ReO3-type ScF3 / r²SCAN / shear modulus μ 44 GPa / Young's modulus E 115 GPa